Calculated properties

Gd-doped tetragonal (P42/nmc) Hf$_{0.5}$Zr$_{0.5}$O$_2$ with Gd on 12.5% of cation sites and compensating vacancies on 3.12% of O sites, polar-phase (001) in-plane lattice, ε$_∥$ = 0%, this phase in its lowest-energy epitaxial orientation, single quasirandom Hf$_{14}$Zr$_{14}$Gd$_4$O$_{62}$ supercell; LDA (remark: the same calculation in r2SCAN+rVV10 missed its lab check; the tetragonal cell is distorted, and is tetragonal only on average); ε$_r$^S (static, mean) 29.4; static permittivity normal to the film at fixed strain, with its fourfold axis in the film's plane 28.5; lowest eigenvalue of the clamped static dielectric tensor 26.9; intermediate principal static κ at fixed strain 29.6; maximum principal static dielectric constant, strain-clamped 31.8
Mg-doped tetragonal (P42/nmc) HfO$_2$ with Mg on 3.12% of cation sites and compensating vacancies on 1.56% of O sites, polar-phase (111) in-plane lattice, ε$_∥$ = +2%, this phase in its lowest-energy epitaxial orientation, single quasirandom Hf$_{31}$MgO$_{63}$ supercell; PBEsol (remark: the same calculation in r2SCAN+rVV10 missed its lab check; the tetragonal cell is distorted, and is tetragonal only on average; linear only in small fields); ε$_r$^S (static, mean) 33.5; static ε$_{zz}$ at fixed strain, z along the film normal and the fourfold axis at about 55° to z 29.3; lowest eigenvalue of the clamped static dielectric tensor 19.0; intermediate principal static κ at fixed strain 29.7; maximum principal static dielectric constant, strain-clamped 51.8